Simulation summary

α-cristobalite SiO2(101) with 4.9 single silanols per nm², band of the rock of NH2 bonded to Hf (mixed with the Hf-N stretch of NH2 bonded to Hf; 2 modes per cell) at the reacting site after the step O-HfBr3* + NH3 → O-HfBr2(NH2)* + HBr (earlier: HfBr4 binds at O-H and loses Br as HBr), 1.6 nm² cell; DFT-PBEsol (remark: not checked against measurements; another conformer than in r2SCAN+rVV10; the product may have lower forms; less sure, as it couples to atoms that were held); IR intensity per cell from the dynamic dipole normal to the surface: 0.7 km/mol